Simulation summary

Y2TaRu5B2 (P4/mbm) by r2SCAN => modulus of rigidity (G) 109 GPa, Young's modulus of elasticity 280 GPa
orthorhombic Cu3As (Pmmn) by r2SCAN => modulus of rigidity (G) 32 GPa, Young's modulus of elasticity 89 GPa
triclinic LaBN2 (P-1) by r2SCAN => modulus of rigidity (G) 60 GPa, Young's modulus of elasticity 156 GPa
rock salt LaTe by PBEsol => modulus of rigidity (G) 24 GPa, Young's modulus of elasticity 63 GPa
monoclinic Cd2Ga2Se5 (P21) by r2SCAN => modulus of rigidity (G) 19 GPa, Young's modulus of elasticity 48 GPa
triclinic Sr3Ga3N5 (P-1) by r²SCAN+rVV10 => modulus of rigidity (G) 50 GPa, Young's modulus of elasticity 129 GPa
Nb3Ge2 (P4/mbm) by PBEsol => modulus of rigidity (G) 98 GPa, Young's modulus of elasticity 250 GPa
hexagonal C6N16 (P63/m) by r2SCAN => modulus of rigidity (G) 5 GPa, Young's modulus of elasticity 13 GPa
monoclinic La6As5Te (C2/m) by r²SCAN+rVV10 => modulus of rigidity (G) 42 GPa, Young's modulus of elasticity 106 GPa
triclinic CuV(PO4)2 (P-1) by r²SCAN+U+rVV10 => modulus of rigidity (G) 56 GPa, Young's modulus of elasticity 139 GPa
tetragonal Zr2As3Se (P4/nmm) by r2SCAN => modulus of rigidity (G) 51 GPa, Young's modulus of elasticity 133 GPa
orthorhombic LiCrTi2N4 (Imma) by PBEsol => modulus of rigidity (G) 182 GPa, Young's modulus of elasticity 433 GPa
L12 TiPt3 (Pm-3m) by r2SCAN => modulus of rigidity (G) 119 GPa, Young's modulus of elasticity 308 GPa
monoclinic Sr3P2 (C2/m) by r²SCAN+rVV10 => modulus of rigidity (G) 18 GPa, Young's modulus of elasticity 47 GPa
monoclinic Li3CoMn2O6 (C2) by r²SCAN+U => modulus of rigidity (G) 73 GPa, Young's modulus of elasticity 183 GPa
monoclinic LuTiTaO6 (P21/c) by r2SCAN => modulus of rigidity (G) 98 GPa, Young's modulus of elasticity 251 GPa
Bi24NbSb7Te48 (P1) by r²SCAN+rVV10 => modulus of rigidity (G) 7 GPa, Young's modulus of elasticity 20 GPa
alpha-As2Te3 by r²SCAN+rVV10 => modulus of rigidity (G) 18 GPa, Young's modulus of elasticity 45 GPa
monoclinic Pt3Bi4Te2 (P21) by r²SCAN+rVV10 => modulus of rigidity (G) 39 GPa, Young's modulus of elasticity 104 GPa
tetragonal Pd4Au4In (I4/mmm) by r2SCAN => modulus of rigidity (G) 37 GPa, Young's modulus of elasticity 102 GPa
tetragonal NiSbO4 (I41md) by r2SCAN => modulus of rigidity (G) 94 GPa, Young's modulus of elasticity 243 GPa
orthorhombic Y2Pd4Zn3 (Cmce) by r2SCAN => modulus of rigidity (G) 30 GPa, Young's modulus of elasticity 83 GPa
tetragonal Pd4Se (P-421c) by r²SCAN+rVV10 => modulus of rigidity (G) 42 GPa, Young's modulus of elasticity 115 GPa
orthorhombic CaPtGa2 (Cmcm) by r2SCAN => modulus of rigidity (G) 35 GPa, Young's modulus of elasticity 90 GPa
NiSn(BO3)2 (P2/c) by r²SCAN+U => modulus of rigidity (G) 94 GPa, Young's modulus of elasticity 240 GPa
Ca3Sc(BO3)3 (R-3) by r2SCAN => modulus of rigidity (G) 23 GPa, Young's modulus of elasticity 60 GPa
cubic HoRuGa3 (Pm-3m) by r²SCAN+rVV10 => modulus of rigidity (G) 69 GPa, Young's modulus of elasticity 176 GPa
cubic LiCa26O27 (Fm-3m) by r2SCAN => modulus of rigidity (G) 74 GPa, Young's modulus of elasticity 183 GPa
cubic Zr6Cu16Al7 (Fm-3m) by r2SCAN => modulus of rigidity (G) 85 GPa, Young's modulus of elasticity 213 GPa
monoclinic Ba7Pt5 (C2/m) by r²SCAN+rVV10 => modulus of rigidity (G) 13 GPa, Young's modulus of elasticity 35 GPa
orthorhombic MgGeN2 by PBEsol => modulus of rigidity (G) 84 GPa, Young's modulus of elasticity 213 GPa
orthorhombic CsPd2F5 (Imma) by r2SCAN => modulus of rigidity (G) 13 GPa, Young's modulus of elasticity 35 GPa